First-principles data

At the r2SCAN on r2SCAN+rVV10 geometries level, an N atom (in a molecule with no bond to the surface; bonded to C and Ta) of intact adsorbed Ta(NtBu)(NEt2)3 on β-Si3N4(0001) with 6.0 NH2 and 6.0 NH per nm² (coverage 0.67 per nm²) shows a Bader charge of N (ground state) of -1.29 e, a Bader charge of N (with the core hole, counting its charge) of -1.15 e and an adsorbate's gain of Bader electrons with the core hole (which overstates the charge transfer) of 0.05.
According to r2SCAN on r2SCAN+rVV10 geometries, a surface N atom (bonded to 5 Ti, and to Ti of the adsorbate; 0.1 Å above the adsorbate-free surface's top heavy atom) beside intact adsorbed TiBr4 on bare TiN(100) (coverage 0.86 per nm²) has a Bader charge of N (ground state) of -1.86 e and a Bader charge of N (with the core hole, counting its charge) of -1.56 e.
At the r2SCAN on r2SCAN+rVV10 geometries level, an N atom (bonded to 3 C; one of 2 alike) of intact adsorbed 1,3-dimethylimidazol-2-ylidene on amorphous SiO2 with 4.1 F atoms/nm² (surface concentration Γ = 0.69 nm⁻²) (remark: one small patch, and a learned potential made the glass; the surface is metastable, as it has a lower form) shows a Bader charge of N (ground state) of -1.32 e, a Bader charge of N (with the core hole, counting its charge) of -1.21 e and an adsorbate's gain of Bader electrons with the core hole (which overstates the charge transfer) of 0.14.
At the r2SCAN on r2SCAN+rVV10 geometries level, an N atom (bonded to 2 C and Si, and to Cu of the surface) of intact adsorbed trimethyl(pyrrolidino)silane on bare Cu(111) surface (surface concentration Γ = 0.67 nm⁻²) shows a Bader charge of N (ground state) of -1.41 e, a Bader charge of N (with the core hole, counting its charge) of -1.27 e and an adsorbate's gain of Bader electrons with the core hole (which overstates the charge transfer) of 0.34.